Simulation summary

With LAK with a full core hole on r2SCAN geometries, we obtain for an O atom (neighbours Ga at 1.82 Å (which has 4 O), Ga at 1.85 Å (4 O), In at 2.17 Å (5 O)) in amorphous multicomponent oxide with In, Ga and Zn cations in a mole ratio of 3:1:2 (defect-free, melt-quenched sample 5, broadened by 1 eV, energy scale aligned to the experimental peak of ZnO) (remark: such values missed their lab check; a learned potential made the glass) an O K-edge XANES onset energy at σ = 0.25 Mb of 532.58 eV, a centroid energy of the O K-edge absorption spectrum between 528 and 548 eV of 538.58 eV, an energy position of peak 1 of 2 in the O K-edge X-ray absorption near-edge structure of 536.1 eV and an O K-edge absorption peak energy (2nd of 2 peaks) of 544.9 eV.
With HSE06 on r2SCAN geometries, we obtain for a Zn atom (bonded to 4 O; 3.28 Å from the defect) at interstitial H (charge -1; as a hydroxyl; nearest metals Ga at 2.4 Å, Zn at 2.5 Å, Zn at 2.5 Å, Ga at 2.8 Å and Ga at 3.0 Å) in a-GaZnO (Ga:Zn = 1:1) (remark: such values missed their lab check; a learned potential made the glass; metals trap two of the electrons) a ⁶⁷Zn NMR quadrupolar coupling parameter C_Q of 33.8 MHz.
With DD-RSH-CAM, we obtain for Rh at the In position in Al₃InAs₄ (P4̄3m, No. 215) (alloy with ordered site occupancies) a ZPL position for electron capture by a center of charge 0 of 1.45 eV, a relaxation energy E_rel (electron capture, initial charge 0) of 0.25 eV, a mean phonon energy ħω for electron capture at q = 0 of 27 meV, a Huang–Rhys factor (lower bound) for electron capture in the 0 charge state of 9.5, a classical energy barrier to non-radiative electron capture by the defect in charge state 0 of 1.40 eV and an emission peak energy for radiative electron capture in charge state 0 of 1.19 eV.
Calculations on the recoil ejection of Ga(OH) from the surface of reconstructed amorphous InGaZnO₄ with OH (Ga(OH) given 16.61 eV along the outward surface normal as one unit, bound by 3 Ga-O bonds, Ga 2.48 Å beneath the top atom, 1.16 nm² cell, T = 0 K, one MD run, leaving fragment counted as the kicked atoms and any ligands that stayed on them, without those that detached) with r2SCAN molecular dynamics (remark: may be off, as the trajectory didn't conserve energy well; a learned potential made the glass) yield a rise of the leaving fragment at t = 8.73 fs of 0.52 Å, a rise of the leaving fragment at t = 17.73 fs of 1.03 Å, a rise of the leaving fragment at t = 28.23 fs of 1.56 Å, a rise of the leaving fragment at t = 38.73 fs of 2.03 Å, a rise of the leaving fragment at t = 52.23 fs of 2.55 Å and a rise of the leaving fragment at t = 65.73 fs of 3.01 Å.